Calculated properties

With r2SCAN meta-GGA, we obtain for trigonal K3NaO8STe [P3m1, no. 156] (remark: doubtful: it includes the strain energy of another functional's geometry) a ΔH_mix relative to K3NaS2O8 (P-3m1) and K3NaTe2O8 (P-3m1) of 20.26 meV atom⁻¹.